First-principles data

Crystal	Symmetry	System	Functional	Remark	Result
Ag2GeSiTe4	#42	valence-band holes	r²SCAN with spin–orbit coupling	The undoped crystal's own electrons and holes change the coefficient by 10 μV/K or more up to 10¹⁸ per cm³ at 300 K, up to 10¹⁹ at 600 K and up to 10²⁰ at 900 K, and the second set's often at heavier doping and lower temperature too. Those values, of which some even have their sign reversed, hang on the gap, and on giving electrons and holes the same relaxation time. r2SCAN usually makes a gap too narrow. HSE06 gives these bands a gap of 0.41 eV	highest power factor over relaxation time (300 K) 8.4 ×10¹⁰ W/(m K² s); highest power factor over relaxation time (600 K) 28 ×10¹⁰ W/(m K² s); highest power factor over relaxation time (900 K) 49 ×10¹⁰ W/(m K² s)
AsP3	#8	-	HSE06 with spin–orbit coupling	-	undoped carriers of each sign (300 K) 5.9e+14 per cm³; undoped carriers of each sign (600 K) 3.7e+17 per cm³; undoped carriers of each sign (900 K) 4.2e+18 per cm³
Ba2YGaTe5	#36	-	r²SCAN with spin–orbit coupling	The undoped crystal's own electrons and holes change the coefficient by 10 μV/K or more up to 10¹⁸ per cm³ at 600 K and up to 10¹⁹ at 900 K, and the second set's often at heavier doping and lower temperature too. Those values, of which some even have their sign reversed, hang on the gap, and on giving electrons and holes the same relaxation time. r2SCAN usually makes a gap too narrow. HSE06 gives these bands a gap of 0.82 eV	undoped conductivity over relaxation time (c, 300 K) 6.7e-05 ×10¹⁸ per Ω m s; undoped conductivity over relaxation time (c, 600 K) 0.023 ×10¹⁸ per Ω m s; undoped conductivity over relaxation time (c, 900 K) 0.20 ×10¹⁸ per Ω m s
BaGeTe2	#15	-	r²SCAN and r²SCAN+rVV10	-	static dielectric constant 26.2